{"compound": "(11-20)-oriented Pd2AuAgSn4 surface", "space_group": "P-3m1", "system": "10.4 Å thick film", "method": "HSE06", "remark": "doubtful: it includes the strain energy of another functional's geometry", "surface energy per unit area [J m⁻²]": 0.8}
{"compound": "(100)-oriented YInGaN3 surface", "space_group": "P21", "system": "10.6 Å thick film", "method": "SCAN+rVV10", "remark": "doubtful: it includes the strain energy of another functional's geometry", "surface energy per unit area [J m⁻²]": 1.8}
{"compound": "(001)-oriented Hf3Ni2Zn9 surface", "space_group": "Immm", "system": "10.9 Å thick film", "method": "PET-OMat-S (machine-learned potential)", "surface energy per unit area [J m⁻²]": 1.2}
{"compound": "(110)-oriented Ag7Cu surface", "space_group": "P4/mmm", "system": "4.0 Å thick film", "method": "HSE06", "remark": "doubtful: it includes the strain energy of another functional's geometry", "surface energy per unit area [J m⁻²]": 0.9}
{"compound": "(11-20)-oriented TaWMo4Al2 surface", "space_group": "R-3m", "system": "4.4 Å thick film", "method": "r2SCAN", "surface energy per unit area [J m⁻²]": 2.4}
{"compound": "(11-20)-oriented Cd2STe surface", "space_group": "R3m", "system": "4.4 Å thick film", "method": "WC", "remark": "doubtful: it includes the strain energy of another functional's geometry", "surface energy per unit area [J m⁻²]": 0.2}
{"compound": "MgZrIrIn", "space_group": "F-43m", "system": "(110) surface, 9.3 Å film", "method": "LDA", "remark": "doubtful: it includes the strain energy of another functional's geometry", "surface energy per unit area [J m⁻²]": 1.9}
{"compound": "Pd6CuAl2", "space_group": "Fmmm", "system": "(001) surface, 6.1 Å film", "method": "PET-MAD-S 1.6 (machine-learned potential)", "surface energy per unit area [J m⁻²]": 1.6}
{"compound": "(100)-oriented VCuAl surface", "space_group": "P4/nmm", "system": "7.6 Å thick film", "method": "PBEsol", "surface energy per unit area [J m⁻²]": 2.2}
{"compound": "(10-10)-oriented TaMoSi surface", "space_group": "P-62m", "system": "6.0 Å thick film", "method": "PBEsol", "surface energy per unit area [J m⁻²]": 3.0}
{"compound": "(010)-oriented Sc4FeTe surface", "space_group": "C2/c", "system": "12.1 Å thick film", "method": "optB88-vdW", "remark": "doubtful: it includes the strain energy of another functional's geometry", "surface energy per unit area [J m⁻²]": 0.9}
{"compound": "(100)-oriented Cs2RhF4Cl2 surface", "space_group": "I4/mmm", "system": "6.9 Å thick film", "method": "r²SCAN+D3(BJ)-ATM", "surface energy per unit area [J m⁻²]": 0.2}